First-principles data

Formula, Space group, System, Functional, Remark, Fermi-contact hyperfine coupling a for silicon-29 [MHz], b(²⁹Si) (A∥ = a + 2b) [MHz]
zinc-blende SiC, -, "Siᵢ defect, 3C polytype, charge +2, spin 1, about C3v symmetry, nucleus: Si with 4 C at 1.81 to 2.00 Å and 1 Si at 2.40 Å, 2.4 Å from the atom with the most spin, mean of 3 alike", HSE06, the ground state is unsure; the cell is far too small for this state; the isotropic part lacks core polarization, -4.27, -1.78
θ-Al2O3, C2/m, "Hf on Al's site next to Si on Al's site, charge -1, spin 1/2, on the Al site with 4 O at a mean 1.77 Å and the Al site with 6 O at a mean 1.93 Å, about Cs symmetry, nucleus: Si with 4 O at 1.68 to 2.11 Å, part of the defect, 2.63 Å from the atom with the most spin", PBEsol on HSE06 geometries, the isotropic part lacks core polarization, -32.7, -1.74
diamond cubic Si, No. 227, "Caᵢ defect, charge 0, spin 1, about C3v symmetry, nucleus: Si with 4 Si at 2.34 to 2.49 Å and 1 Ca at 2.82 Å, 2.82 Å from the atom with the most spin, mean of 3 alike", r2SCAN on HSE06 geometries, probably depends on the cell's size; the isotropic part lacks core polarization, 1.23, -0.99
Si2N2O, Cmc21, "Mn on Si's site, charge +1, spin 1, about C1 symmetry, nucleus: Si with 1 O at 1.61 Å and 3 N at 1.71 to 1.77 Å, 3.07 Å from the atom with the most spin, mean of 2 alike", r2SCAN on HSE06 geometries, the isotropic part lacks core polarization, -9.77, -1.17
α-quartz SiO₂, -, "B_Si-Hf_Si pair, charge 0, spin 1/2, about C1 symmetry, nucleus: Si with 4 O at 1.61 to 1.63 Å, 3.89 Å from the atom with the most spin", DD-PBE0 on HSE06 geometries, the isotropic part lacks core polarization, 1.50, -0.15
HfSiO₄, No. 141, "Fe_Hf defect, charge -1, spin 5/2, about D2d symmetry, nucleus: Si with 4 O at 1.61 to 1.64 Å, 2.99 Å from the atom with the most spin, mean of 2 alike", DD-PBE0 on HSE06 geometries, the isotropic part lacks core polarization, 1.20, -0.52
β-Si₃N₄, -, "B_Si-Ti_Si pair, charge 0, spin 1/2, about Cs symmetry, nucleus: Si with 4 N at 1.70 to 1.78 Å, 1.78 Å from the atom with the most spin", PBEsol on HSE06 geometries, the isotropic part lacks core polarization, 16.0, 0.37
zinc-blende SiGe, -, "Se_Si defect, an ordered alloy, charge +1, spin 1/2, about Td symmetry, nucleus: Si with 4 Ge at 2.40 Å, 5.92 Å from the atom with the most spin, mean of 12 alike", r2SCAN on HSE06 geometries, the isotropic part lacks core polarization, -13.7, -0.70